Relaxed structures from a DFT study of Si2H6 adsorbed on hydroxylated wurtzite ZnO(0001), with 5.6 bridging OH per nm²

They can include metastable forms and reference structures, such as a clean host or a free molecule. Learned potentials proposed many of the starting structures, and made any amorphous part.

A slab (H18O54Si2Zn48), relaxed in r2SCAN+rVV10 with the first 54 atoms held:
122
Lattice="11.174 0 0 -5.587 9.677 0 0 0 33" pbc="T T F"
H 0.863 1.576 5
H 6.45 1.576 5
H 0.863 4.802 5
H 6.45 4.801 5
H 0.863 8.027 5
H 6.45 8.027 5
O 0.86 1.577 5.964
O 6.447 1.577 5.964
O 3.672 3.197 5.997
O 9.259 3.197 5.997
O 0.86 4.803 5.964
O 6.447 4.803 5.964
O -1.915 6.423 5.997
O 3.672 6.423 5.997
O 0.86 8.028 5.964
O 6.447 8.029 5.964
O -1.915 9.648 5.997
O 3.672 9.649 5.997
Zn 4.475 1.585 6.592
Zn 10.062 1.585 6.592
Zn 1.898 3.19 6.626
Zn 7.486 3.19 6.626
Zn -1.112 4.81 6.592
Zn 4.475 4.81 6.592
Zn -3.688 6.416 6.626
Zn 1.899 6.416 6.626
Zn -1.112 8.036 6.592
Zn 4.475 8.036 6.592
Zn -3.688 9.642 6.626
Zn 1.898 9.642 6.626
O 4.606 1.587 8.586
O 10.193 1.587 8.586
O 1.752 3.179 8.559
O 7.339 3.179 8.559
O -0.981 4.812 8.586
O 4.606 4.812 8.586
O 1.752 6.405 8.559
O 7.339 6.405 8.559
O -0.981 8.038 8.586
O 4.606 8.038 8.586
O -3.836 9.63 8.559
O 1.752 9.63 8.559
Zn 3.638 3.2 9.166
Zn 9.225 3.2 9.166
Zn -1.949 6.425 9.166
Zn 3.638 6.425 9.166
Zn -1.949 9.651 9.166
Zn 3.638 9.651 9.166
Zn 0.864 1.565 9.272
Zn 6.451 1.565 9.272
Zn 0.864 4.791 9.272
Zn 6.451 4.79 9.272
Zn 0.864 8.016 9.272
Zn 6.451 8.016 9.272
O 3.604 3.2 11.127
O 9.172 3.217 11.136
O -1.976 6.411 11.147
O 3.604 6.433 11.115
O -1.973 9.616 11.133
O 3.621 9.653 11.145
O 0.878 1.531 11.23
O 6.478 1.594 11.218
O 0.886 4.781 11.244
O 6.427 4.781 11.218
O 6.43 8.014 11.219
O 0.887 8.075 11.22
Zn 4.568 1.577 11.676
Zn 10.134 1.61 11.718
Zn -1.005 8.018 11.738
Zn -1.026 4.794 11.751
Zn 4.532 4.828 11.758
Zn 4.535 8.023 11.786
Zn 7.398 0.007 11.93
Zn 1.802 3.136 11.885
Zn 1.8 6.449 11.871
Zn 7.342 6.393 11.868
Zn -3.784 9.584 11.906
Zn 7.363 3.204 11.964
O 4.516 1.567 13.593
O 10.141 1.705 13.654
O -0.973 4.816 13.718
O 4.423 4.859 13.684
O -0.972 7.96 13.699
O 4.47 8.019 13.724
O 7.346 6.374 13.827
O 1.744 6.499 13.823
O 7.444 0.096 13.928
O 1.792 3.043 13.91
O 7.34 3.241 13.941
O -3.735 9.501 13.902
Zn 0.913 4.774 14.238
Zn -1.959 6.392 14.212
Zn 9.354 0.047 14.345
Zn 3.713 3.175 14.343
Zn -1.839 9.614 14.339
Zn 0.76 1.418 14.402
Zn 9.223 3.247 14.477
Zn 0.829 8.184 14.484
Zn 6.246 1.643 14.587
Zn 6.222 4.824 14.584
Zn 3.635 6.424 14.593
Zn 6.278 7.959 14.572
O 5.275 0.051 15.669
O 10.965 0.101 15.673
O 5.258 3.196 15.704
O 5.513 6.437 15.738
H -2.018 6.617 16.078
H 2.754 6.11 16.211
H 1.251 7.687 16.224
O -1.211 3.449 16.262
O 0.938 4.724 16.267
H 0.009 4.246 16.417
H 10.855 0.33 16.601
H -0.399 9.616 16.62
H 5.109 3.18 16.653
H 5.431 6.447 16.695
Si 1.256 6.267 16.87
H -1.787 3.401 17.027
Si -1.134 6.645 17.339
H -1.446 8.025 17.841
H -1.915 5.728 18.227
H 1.765 6.454 18.261

A slab (H18O54Si2Zn48), relaxed in r2SCAN+rVV10 with the first 54 atoms held:
122
Lattice="11.174 0 0 -5.587 9.677 0 0 0 33" pbc="T T F"
H 0.863 1.576 5
H 6.45 1.576 5
H 0.863 4.802 5
H 6.45 4.801 5
H 0.863 8.027 5
H 6.45 8.027 5
O 0.86 1.577 5.964
O 6.447 1.577 5.964
O 3.672 3.197 5.997
O 9.259 3.197 5.997
O 0.86 4.803 5.964
O 6.447 4.803 5.964
O -1.915 6.423 5.997
O 3.672 6.423 5.997
O 0.86 8.028 5.964
O 6.447 8.029 5.964
O -1.915 9.648 5.997
O 3.672 9.649 5.997
Zn 4.475 1.585 6.592
Zn 10.062 1.585 6.592
Zn 1.898 3.19 6.626
Zn 7.486 3.19 6.626
Zn -1.112 4.81 6.592
Zn 4.475 4.81 6.592
Zn -3.688 6.416 6.626
Zn 1.899 6.416 6.626
Zn -1.112 8.036 6.592
Zn 4.475 8.036 6.592
Zn -3.688 9.642 6.626
Zn 1.898 9.642 6.626
O 4.606 1.587 8.586
O 10.193 1.587 8.586
O 1.752 3.179 8.559
O 7.339 3.179 8.559
O -0.981 4.812 8.586
O 4.606 4.812 8.586
O 1.752 6.405 8.559
O 7.339 6.405 8.559
O -0.981 8.038 8.586
O 4.606 8.038 8.586
O -3.836 9.63 8.559
O 1.752 9.63 8.559
Zn 3.638 3.2 9.166
Zn 9.225 3.2 9.166
Zn -1.949 6.425 9.166
Zn 3.638 6.425 9.166
Zn -1.949 9.651 9.166
Zn 3.638 9.651 9.166
Zn 0.864 1.565 9.272
Zn 6.451 1.565 9.272
Zn 0.864 4.791 9.272
Zn 6.451 4.79 9.272
Zn 0.864 8.016 9.272
Zn 6.451 8.016 9.272
O 3.605 3.201 11.127
O 9.174 3.217 11.137
O -1.974 6.412 11.146
O 3.605 6.433 11.115
O -1.972 9.617 11.133
O 3.623 9.654 11.145
O 0.879 1.532 11.231
O 6.478 1.595 11.217
O 0.888 4.782 11.243
O 6.429 4.782 11.217
O 6.432 8.014 11.22
O 0.888 8.076 11.22
Zn 4.569 1.578 11.676
Zn 10.135 1.611 11.72
Zn -1.004 8.019 11.738
Zn -1.024 4.796 11.751
Zn 4.534 4.829 11.759
Zn 4.537 8.023 11.786
Zn 7.399 0.008 11.929
Zn 1.803 3.138 11.885
Zn 1.802 6.449 11.87
Zn 7.345 6.394 11.869
Zn -3.783 9.585 11.906
Zn 7.363 3.204 11.962
O 4.518 1.569 13.593
O 10.143 1.704 13.657
O -0.969 4.818 13.718
O 4.427 4.861 13.685
O -0.97 7.961 13.698
O 4.473 8.02 13.724
O 7.352 6.375 13.827
O 1.747 6.501 13.823
O 7.446 0.098 13.927
O 1.795 3.046 13.911
O 7.341 3.241 13.938
O -3.733 9.504 13.902
Zn 0.916 4.777 14.24
Zn -1.954 6.393 14.218
Zn 9.355 0.045 14.343
Zn 3.717 3.177 14.343
Zn -1.836 9.615 14.338
Zn 0.763 1.421 14.403
Zn 9.223 3.25 14.471
Zn 0.831 8.185 14.481
Zn 6.247 1.645 14.587
Zn 6.227 4.825 14.585
Zn 3.639 6.425 14.594
Zn 6.282 7.961 14.57
O 5.279 0.052 15.668
O 10.968 0.101 15.675
O 5.262 3.197 15.704
O 5.52 6.439 15.738
H -2.007 6.634 16.081
H 2.764 6.121 16.211
H 1.261 7.696 16.222
O -1.23 3.52 16.251
O 0.95 4.735 16.271
H 0.019 4.266 16.423
H 10.874 0.292 16.612
H -0.397 9.612 16.618
H 5.115 3.178 16.653
H 5.44 6.446 16.696
Si 1.265 6.279 16.872
H -1.725 3.274 17.034
Si -1.124 6.655 17.344
H -1.417 8.044 17.838
H -1.909 5.756 18.243
H 1.78 6.47 18.261

A slab (H18O54Si2Zn48), relaxed in r2SCAN+rVV10 with the first 54 atoms held:
122
Lattice="11.174 0 0 -5.587 9.677 0 0 0 33" pbc="T T F"
H 0.863 1.576 5
H 6.45 1.576 5
H 0.863 4.802 5
H 6.45 4.801 5
H 0.863 8.027 5
H 6.45 8.027 5
O 0.86 1.577 5.964
O 6.447 1.577 5.964
O 3.672 3.197 5.997
O 9.259 3.197 5.997
O 0.86 4.803 5.964
O 6.447 4.803 5.964
O -1.915 6.423 5.997
O 3.672 6.423 5.997
O 0.86 8.028 5.964
O 6.447 8.029 5.964
O -1.915 9.648 5.997
O 3.672 9.649 5.997
Zn 4.475 1.585 6.592
Zn 10.062 1.585 6.592
Zn 1.898 3.19 6.626
Zn 7.486 3.19 6.626
Zn -1.112 4.81 6.592
Zn 4.475 4.81 6.592
Zn -3.688 6.416 6.626
Zn 1.899 6.416 6.626
Zn -1.112 8.036 6.592
Zn 4.475 8.036 6.592
Zn -3.688 9.642 6.626
Zn 1.898 9.642 6.626
O 4.606 1.587 8.586
O 10.193 1.587 8.586
O 1.752 3.179 8.559
O 7.339 3.179 8.559
O -0.981 4.812 8.586
O 4.606 4.812 8.586
O 1.752 6.405 8.559
O 7.339 6.405 8.559
O -0.981 8.038 8.586
O 4.606 8.038 8.586
O -3.836 9.63 8.559
O 1.752 9.63 8.559
Zn 3.638 3.2 9.166
Zn 9.225 3.2 9.166
Zn -1.949 6.425 9.166
Zn 3.638 6.425 9.166
Zn -1.949 9.651 9.166
Zn 3.638 9.651 9.166
Zn 0.864 1.565 9.272
Zn 6.451 1.565 9.272
Zn 0.864 4.791 9.272
Zn 6.451 4.79 9.272
Zn 0.864 8.016 9.272
Zn 6.451 8.016 9.272
O 9.198 0.022 11.152
O 6.43 1.581 11.211
O 3.625 3.206 11.153
O 9.213 3.189 11.161
O 6.43 4.759 11.234
O -1.987 6.384 11.197
O 3.595 6.435 11.159
O 0.878 8.033 11.242
O 6.461 8.011 11.24
O -1.978 9.627 11.154
O 0.89 1.561 11.308
O 0.893 4.83 11.265
Zn 4.548 1.577 11.725
Zn -0.999 4.769 11.746
Zn 4.54 4.828 11.746
Zn -1.018 8.023 11.694
Zn 4.543 8.063 11.662
Zn 10.147 1.602 11.783
Zn 7.322 6.367 11.835
Zn 1.823 3.216 11.861
Zn 7.381 3.154 11.87
Zn 1.798 6.452 11.937
Zn -3.772 9.587 11.894
Zn 1.774 9.673 11.851
O 4.545 8.15 13.611
O 4.481 1.55 13.676
O 4.513 4.897 13.73
O -1.047 7.943 13.687
O 7.349 0.067 13.84
O 10.212 1.642 13.83
O 7.388 3.1 13.849
O -0.967 4.769 13.768
O 1.855 3.215 13.946
O 7.282 6.286 13.913
Zn -1.995 6.346 14.006
O 1.795 6.545 14.028
O -3.777 9.518 14.028
Zn 0.922 1.545 14.108
Zn 9.217 0.04 14.265
Zn 3.763 3.209 14.372
Zn 6.329 4.627 14.421
Zn 0.88 4.86 14.393
Zn 3.73 6.543 14.364
Zn 6.313 7.912 14.4
Zn 0.76 8.175 14.431
Zn -1.845 9.587 14.405
Zn 9.222 3.205 14.473
Zn 6.26 1.578 14.566
O 5.372 3.201 15.71
O -0.23 9.523 15.717
O 5.043 7.162 15.938
H 4.387 8.391 16.307
O 3.898 9.324 16.286
O -1.829 3.56 16.414
O 0.478 4.647 16.41
H -0.433 4.182 16.486
H 7.385 5.243 16.641
H 5.364 6.598 16.65
H 5.362 3.211 16.672
H -0.286 9.456 16.675
H 1.106 4.113 16.907
H 7.606 1.177 16.992
Si 8.293 4.298 17.387
Si 8.618 0.251 17.548
H 7.375 3.369 18.109
H 2.337 8.823 18.265
H -2.178 5.122 18.41
H 9.487 0.973 18.509

A slab (H12O54Zn48), relaxed in r2SCAN+rVV10 with the first 54 atoms held:
114
Lattice="11.174 0 0 -5.587 9.677 0 0 0 29" pbc="T T F"
H 0.863 1.576 5
H 6.45 1.576 5
H 0.863 4.802 5
H 6.45 4.801 5
H 0.863 8.027 5
H 6.45 8.027 5
O 0.86 1.577 5.964
O 6.447 1.577 5.964
O 3.672 3.197 5.997
O 9.259 3.197 5.997
O 0.86 4.803 5.964
O 6.447 4.803 5.964
O -1.915 6.423 5.997
O 3.672 6.423 5.997
O 0.86 8.028 5.964
O 6.447 8.029 5.964
O -1.915 9.648 5.997
O 3.672 9.649 5.997
Zn 4.475 1.585 6.592
Zn 10.062 1.585 6.592
Zn 1.898 3.19 6.626
Zn 7.486 3.19 6.626
Zn -1.112 4.81 6.592
Zn 4.475 4.81 6.592
Zn -3.688 6.416 6.626
Zn 1.899 6.416 6.626
Zn -1.112 8.036 6.592
Zn 4.475 8.036 6.592
Zn -3.688 9.642 6.626
Zn 1.898 9.642 6.626
O 4.606 1.587 8.586
O 10.193 1.587 8.586
O 1.752 3.179 8.559
O 7.339 3.179 8.559
O -0.981 4.812 8.586
O 4.606 4.812 8.586
O 1.752 6.405 8.559
O 7.339 6.405 8.559
O -0.981 8.038 8.586
O 4.606 8.038 8.586
O -3.836 9.63 8.559
O 1.752 9.63 8.559
Zn 3.638 3.2 9.166
Zn 9.225 3.2 9.166
Zn -1.949 6.425 9.166
Zn 3.638 6.425 9.166
Zn -1.949 9.651 9.166
Zn 3.638 9.651 9.166
Zn 0.864 1.565 9.272
Zn 6.451 1.565 9.272
Zn 0.864 4.791 9.272
Zn 6.451 4.79 9.272
Zn 0.864 8.016 9.272
Zn 6.451 8.016 9.272
O 9.207 0.024 11.144
O 3.593 3.171 11.139
O 9.177 3.215 11.121
O -1.996 6.396 11.121
O 3.595 6.44 11.137
O -1.966 9.587 11.143
O 6.455 1.574 11.209
O 0.944 4.801 11.22
O 6.427 4.801 11.2
O 6.455 8.027 11.209
O 0.869 1.561 11.257
O 0.869 8.042 11.255
Zn 4.553 1.554 11.696
Zn -0.985 4.806 11.68
Zn 4.536 4.805 11.717
Zn 4.553 8.058 11.695
Zn 10.134 1.646 11.781
Zn -1.04 7.965 11.781
Zn 7.351 3.203 11.892
Zn 1.793 6.43 11.95
Zn 7.352 6.398 11.892
Zn -3.782 9.607 11.905
Zn 1.804 9.671 11.906
Zn 1.792 3.173 11.953
O 4.519 1.482 13.628
O -0.836 4.803 13.575
O 4.465 4.803 13.647
O 4.521 8.126 13.627
O -1.063 7.812 13.75
O 10.111 1.795 13.75
O 7.299 3.212 13.837
O 7.3 6.392 13.836
O 7.438 0.063 13.907
O -3.735 9.542 13.907
O 1.816 3.086 13.984
O 1.82 6.524 13.975
Zn 9.344 0.088 14.333
Zn 3.745 3.135 14.334
Zn 3.746 6.473 14.331
Zn -1.828 9.518 14.334
Zn 0.771 1.459 14.413
Zn 9.178 3.413 14.385
Zn -1.995 6.193 14.385
Zn 0.771 8.143 14.416
Zn 6.286 1.624 14.52
Zn 0.871 4.807 14.526
Zn 6.288 7.981 14.52
Zn 6.273 4.803 14.593
O 10.958 0.106 15.676
O 5.309 3.141 15.683
O 5.309 6.465 15.682
O -0.216 9.499 15.676
O -2.357 4.802 15.802
H -1.542 4.81 16.344
O 0.355 4.859 16.35
H 10.872 0.241 16.624
H 5.225 3.106 16.639
H 5.224 6.499 16.638
H -0.304 9.359 16.623
H 1.051 4.847 17.009
